DFT results

Crystal  Symmetry  System  Method  Average distance between the defect Na atom and 4 neighboring O atoms [angstrom]
wurtzite ZnO  P63mc  Ag on Zn's site next to Na on Zn's site, charge 0, Cs symmetry  HSE06 at r²SCAN's lattice  2.188